DFT results

compound & case & method & remark & result \\
\hline
aqueous Si-Ge oxidation by CH3CO3H (SiGe cluster model: SiH2(OH)-Ge(SiH3)3) & 3 further explicit waters, etchant at 1 mol/L, multistep oxidation & ωB97M-V/SMD//B3LYP-D4 & this method missed its lab check; ωB97M-V's barriers for Ge and SiGe are far above those from measured etch rates & ΔE‡_elec(gas) contribution to ΔG‡ (25 °C) 1.4 kJ/mol; solvation part of ΔG_act (continuum model, T = 25 °C) 4.6 kJ/mol; zero-point correction to the Gibbs free energy barrier at 25 °C 7.9 kJ/mol; thermal enthalpy component of the free energy barrier at 25 °C -4.3 kJ/mol; entropic contribution (−TΔS‡) to the Gibbs free energy of activation at 25 °C 66.0 kJ/mol \\
amorphous In-Zn oxide (In:Zn = 1:1) & O atom (bonded to 3 In and 1 Zn; 2.80 Å from the defect) at an O vacancy (charge 0; the missing O was bonded to 2 In and 2 Zn; nearest metals Zn at 1.6 Å, In at 2.0 Å, Zn at 2.1 Å, In at 2.3 Å and Zn at 3.4 Å) & HSE06 on r²SCAN geometries & such values missed their lab check; a learned potential made the glass; it may ionize in a larger cell & nuclear quadrupole coupling constant C_Q of ¹⁷O -2.77 MHz \\
α-cristobalite SiO2(101) with 4.9 single silanols per nm² & surface O atom (bonded to Si, and to Si of the adsorbate; level with the adsorbate-free surface's top heavy atom) beside the adsorbed product of the step O-H* + SiH(NMe2)3 → O-Si(NMe2)3* + H2, coverage 0.61 per nm² & HSE06 ΔSCF on r²SCAN+rVV10 geometries & its lab check passed, but had no case like this; the product may have lower forms & O 1s binding energy (referenced to the vacuum level of the adsorbate-free surface, calibrated to one measured line) 537.47 eV; XPS chemical shift of O 1s from the substrate component -0.48 eV \\
overlayer of NH3 on Si-terminated Mo5Si3(110) & 1.01 nm² cell & harmonic free energies on optB88-vdW//rev-vdW-DF2 & not checked against measurements; rough, and ignores reactions & equilibrium coverage at 200 °C and 10 Pa NH3 0.0 per nm²; equilibrium coverage at 300 °C and 10 Pa NH3 0.0 per nm²; equilibrium coverage at 400 °C and 10 Pa NH3 0.0 per nm² \\